{"compound": "triclinic K2Sb2Te3S", "space_group": "No. 1", "method": "r2SCAN+rVV10", "electric field gradient (EFG) Vzz at sulfur nuclei [×10²¹ V/m²]": 14.5, "EFG asymmetry parameter η at the S site": 0.40, "magnitude of the S quadrupole coupling constant [MHz]": 24.3, "highest pure quadrupole resonance frequency of sulfur [MHz]": 12.4}
{"compound": "cubic Zr3Co6Ge2", "space_group": "No. 229", "method": "DFT-r2SCAN", "electric field gradient (EFG) Vzz at zirconium nuclei [×10²¹ V/m²]": 0.78, "EFG asymmetry parameter η at the Zr site": 0.00, "magnitude of the Zr quadrupole coupling constant [MHz]": 3.30, "highest pure quadrupole resonance frequency of zirconium [MHz]": 0.991, "electric field gradient (EFG) Vzz at cobalt nuclei [×10²¹ V/m²]": 1.76, "EFG asymmetry parameter η at the Co site": 0.82}